ordered InAs0.875P0.125 in F-43m, No. 216, As vacancy defect, site 4a at 0 0 0 | r2SCAN+rVV10 with HSE06 band edges (remark: further charges may be stable) | (+/0) CTL above the VBM: 0.53 eV | (+/0) CTL below the CBM: 0.00 eV
ordered BaSe0.25S0.75 in Cmmm, No. 65, N substituting for Se | r2SCAN+rVV10 with HSE06 band edges | emission linewidth at 300 K for hole capture by the -1 charge state: 0.44 eV
CdBaSb2 in I4/mmm, No. 139, (001)-oriented surface, top layer half a layer of Ba, then Sb | r2SCAN+rVV10 | workfunction: 1.85 eV
OsMg2BaH8 in P42/mmc, No. 131, (102)-oriented surface, top layer half a layer of H, then Ba, from the bulk band edges | HSE06 | electron affinity (EA): 1.76 eV
V2Gd2O7 in C2, No. 5, (001)-oriented surface, top layer V, then O, from the bulk band edges | r2SCAN+U | electron affinity (EA): 3.52 eV
hexagonal antiperovskite BiBa3N, (11-20)-oriented surface, top layer Ba, then BaBiN, from the bulk band edges | HSE06 | electron affinity (EA): 0.81 eV
CuIrNi2Sc4 in R-3m, No. 166, (11-20)-oriented surface, top layer CuIrNi2Sc4, then CuIrNi2Sc4 | r2SCAN | surface energy σ: 1.52 J m-2
YRbS2 in R-3m, No. 166, S vacancy defect | DD-RSH-CAM (remark: further charges may be stable) | (2+/+) CTL above the VBM: 2.39 eV | (2+/+) CTL below the CBM: 1.68 eV | (+/0) CTL above the VBM: 3.39 eV | (+/0) CTL below the CBM: 0.68 eV
InCdSbTe in R3m, No. 160, Li substituting for Cd | r2SCAN+rVV10 with HSE06 band edges | (0/−) CTL above the VBM: 0.03 eV | (0/−) CTL below the CBM: 0.78 eV
bixbyite Sc2O3, diffusion of the Sn_Sc-Vac_Sc complex, 2- charge state | RPA+ on r2SCAN's orbitals (remark: this method missed its lab check) | energy barrier for migration in three dimensions: 2.89 eV
BiSrO2Br in Cmcm, No. 63, Tm substituting for Bi | r2SCAN with HSE06 band edges | photoluminescence linewidth at 300 K for recombination of a conduction-band electron with the defect in charge state +1: 0.74 eV
Cr4ZnAgSe8 in F-43m, No. 216, neutral Se vacancy defect, site 16e at 0.86 0.86 0.86, Se-rich | r2SCAN | E_f: 1.82 eV
AlPd2Hf2Sb in I-42d, No. 122, self-trapped hole | r2SCAN (remark: no self-trapped carrier was found) | polaron stabilization energy: 0.00 eV
CaGaO(BO3) in Ccc2, interstitial O | r2SCAN with HSE06 band edges | (+/0) CTL above the VBM: 1.57 eV | (+/0) CTL below the CBM: 4.29 eV | (0/−) CTL above the VBM: 2.97 eV | (0/−) CTL below the CBM: 2.88 eV | (−/2−) CTL above the VBM: 3.19 eV | (−/2−) CTL below the CBM: 2.67 eV
Al12CaO19 in P63/mmc, No. 194, (10-12)-oriented surface, top layer half a layer of Al, then AlO | r2SCAN | surface energy σ: 2.44 J m-2
NH4BPO4F in P213, No. 198, (110)-oriented surface, top layer H, then H, half a layer of N2O2, 3 H and NH2BPO2F, from the bulk band edges | HSE06 | electron affinity (EA): 0.98 eV
Bi2O2Se in C2/c, No. 15 | r2SCAN+rVV10 | single-layer ionisation potential: 4.62 eV | electron affinity (EA) of a single layer: 2.58 eV | vertical distance between the top and bottom atoms of a layer: 2.15 Å | stacking period per layer in the parent crystal: 4.16 Å | nearest atom-pair distance across the interlayer gap: 2.77 Å
Ni5Si in Cmmm, No. 65, (010)-oriented surface, top layer 2 Ni, then 2 Ni | r2SCAN | workfunction: 4.91 eV
NbSbF10 in P-1, (001) surface, ending in F over F, from the bulk band edges | HSE06 | electron affinity (EA): 5.31 eV
GaAs, diffusion of the B_Ga-Vac_Ga complex, 3- charge state | r2SCAN | 3D migration energy barrier Em: 2.94 eV | highest solute-jump saddle-point energy Esp: 2.94 eV
scheelite-type WBaO4, O vacancy defect | r2SCAN with HSE06 band edges (remark: further charges may be stable) | (2+/0) CTL above the VBM: 3.45 eV | (2+/0) CTL below the CBM: 2.87 eV | (0/−) CTL below the CBM: 0.53 eV
β-Ga2O3 in C2/m, Al on Ga's site next to Ca on Ga's site | HSE06 | total magnetic moment in charge state +1: 2 μB | total magnetic moment in charge state 0: 1 μB | total magnetic moment in charge state -1: 0 μB
PdMg2Y in Cmcm, No. 63, (010)-oriented surface, top layer Y, then 2 Mg | r2SCAN | surface energy σ: 1.02 J m-2
chalcopyrite CdSiP2, Si interstitial, in the growth that favours it most | r2SCAN with HSE06 band edges (remark: further charges may be stable) | midgap formation energy: 3.90 eV